{"formula": "gaseous SeCl(OMe)", "case": "name: chloro(methoxo)selenium", "xc": "G0W0@ωB97X-D3(BJ)//ωB97X-D3(BJ)", "remark": "not checked against measurements", "binding energy of occupied level 10, counted from the highest, with levels of like energy grouped [eV]": 21.1, "binding energy of occupied level 11, counted from the highest, with levels of like energy grouped [eV]": 23.3, "binding energy of occupied level 12, counted from the highest, with levels of like energy grouped [eV]": 26.0, "binding energy of occupied level 13, counted from the highest, with levels of like energy grouped [eV]": 32.0}
{"formula": "gaseous GeCl4(NH3)", "case": "name: amminetetrachlorogermanium", "xc": "G0W0@ωB97X-D3(BJ)//ωB97X-D3(BJ)", "remark": "not checked against measurements", "binding energy of occupied level 10, counted from the highest, with levels of like energy grouped [eV]": 24.3, "binding energy of occupied level 11, counted from the highest, with levels of like energy grouped [eV]": 25.2, "binding energy of occupied level 12, counted from the highest, with levels of like energy grouped [eV]": 26.1, "binding energy of occupied level 13, counted from the highest, with levels of like energy grouped [eV]": 29.8}